Simulation summary

## MnSb4 in #12
PET-OMat-S (machine-learned potential) results
heat of formation: 0.06 eV per atom

## MgSeSnTe in #160
LDA results
calculated band-gap energy: 0.21 eV